Compound, Symmetry, System, Functional, "Distance from the Nb atom to its nearest neighbour, Te (charge +2) [Å]", Displacement of the Nb atom from the lattice site (charge +2) [Å], "Distance from the Nb atom to its nearest neighbour, Te (charge +1) [Å]", Displacement of the Nb atom from the lattice site (charge +1) [Å], "Distance from the Nb atom to its nearest neighbour, Te (charge 0) [Å]", Displacement of the Nb atom from the lattice site (charge 0) [Å]
BiSbTe3, No. 10, "niobium substituting for bismuth (NbBi), chemically ordered alloy", DD-RSH-CAM, 2.77, 0.22, 2.80, 0.22, 2.84, 0.20